At the r2SCAN meta-GGA level, Sr2Ni9Ga [#65] shows a net spin moment of 0.27 Bohr magnetons per atom. At the r2SCAN meta-GGA level, CeMo2Si2C [#123] shows a net spin moment of 0.00 Bohr magnetons per atom. At the r2SCAN meta-GGA level, CeAu3Al7 [#167] shows a net spin moment of 0.00 Bohr magnetons per atom. At the r2SCAN+U level, BiCr3(BO3)4 [#155] shows a net spin moment of 0.45 Bohr magnetons per atom. At the r2SCAN+U level, Mn3O2F6 [#7] shows a net spin moment of 1.00 Bohr magnetons per atom. At the r2SCAN+rVV10 level, SrNpAs2 [R-3m] shows a net spin moment of 0.00 Bohr magnetons per atom. According to r2SCAN meta-GGA, TlSr2OsO6 [#1] has a net spin moment of 0.10 Bohr magnetons per atom. At the r2SCAN+U level, Yb2CuGe4O12 [#2] shows a net spin moment of 0.00 Bohr magnetons per atom.